formula, space group, case, functional, effective mass of electrons [m0], measured
zinc telluride (ZnTe), -, sheared by +2.25% between the [110] and [001] axes, SG4, 0.09, "unstrained ZnTe (cubic, F-43m): electron mass = 0.122 m_e"
GaLuB2O6, R-3, -, MS2, 0.55, -
C8H12S4, P-1, at 3 GPa, r²SCAN+D3(BJ), 1.59, -
P, R-3m, -, rev-vdW-DF2, 0.41, "P (black phosphorus, Cmce): electron mass = 0.362 m_e (single crystal, cyclotron mass, field perpendicular to ab plane, 1.3-3.2 meV, cyclotron resonance)"
Pb3Be3S2Se4, Cm, "+1.5% uniaxial strain along [010], other dimensions held", PBEsol+D3(BJ), 0.61, -
NbSn2Al3Ca3O14, P321, -, WC, 0.52, -
AISe (AgInSe2), P4_2/m, uniaxially strained by -1% along [100], HLE17, 0.55, -
sodium metaniobate (NaNbO3), P4mm, sheared by +5.4% between the [001] and [110] axes, TASK, 0.54, -